| Crystal | Symmetry | Functional | Reflectance (450 nm) [%] | Reflectance (550 nm) [%] | Reflectance (633 nm) [%] | Reflectance (650 nm) [%] |
|---|---|---|---|---|---|---|
| ordered Sr₁.₅Ca₀.₅Sb | Immm, orthorhombic | r2SCAN+rVV10 | 42 | 31 | 27 | 26 |
| hafnium vanadium silicide (HfVSi) | P4/nmm, tetragonal | DFT (r2SCAN) | 54 | 56 | 56 | 57 |
| LaSc₃Co intermetallic | Pm3̄m, cubic | DFT (r2SCAN) | 60 | 54 | 52 | 51 |
| zirconium titanium palladium nitride (Zr₂TiPdN) | P4/mmm, tetragonal | DFT (r2SCAN) | 50 | 48 | 50 | 51 |
| Gd₂Co₁₇ intermetallic | R3̄m, rhombohedral | DFT (r2SCAN) | 60 | 56 | 56 | 57 |
| CaYBi intermetallic | I4/mmm, tetragonal | r2SCAN+rVV10 | 41 | 37 | 31 | 31 |
| Zr₄Rh intermetallic | Cc, monoclinic | DFT (r2SCAN) | 55 | 60 | 63 | 63 |
| SrZn₄Ga₃ intermetallic | P4/mmm, tetragonal | DFT (r2SCAN) | 53 | 52 | 54 | 55 |
| Ca₃Mg₃Zn₈ intermetallic | Immm, orthorhombic | DFT (r2SCAN) | 67 | 73 | 77 | 77 |
| ordered In₁.₅Ga₄.₅Sn | Immm, orthorhombic | DFT (r2SCAN) | 85 | 85 | 85 | 85 |
| Ca₂Pd₄Zn₅ intermetallic | Fmmm, orthorhombic | DFT (r2SCAN) | 50 | 62 | 70 | 70 |
| NbPdCu intermetallic | I4mm, tetragonal | DFT (r2SCAN) | 52 | 60 | 68 | 68 |